Computed values

We ran ωB97M-V//ωB97X-D3(BJ) on the product complex of the gas-phase protolysis Rh(C2H4)2(acac) + HI → Rh(C2H4)2I + Hacac (singlet; Hacac: acetylacetone (enol), acac: acetylacetonate) (remark: not checked against measurements) and found that its enthalpy minus the summed enthalpies of the isolated reactants, all at 298 K is -63.0 kJ/mol.
When Hf-site La in HfSiO4 (space group I41/amd) (charge 0, spin 1/2, about C1 symmetry, nucleus: O with 1 Si at 1.64 Å and 2 Hf at 2.12 to 2.27 Å, 2.7 Å from the atom with the most spin) is calculated with DFT-HSE06 (remark: the defect's images may have set the spin's place), the PAW-sphere p spin population of the atom is 0.010 electrons.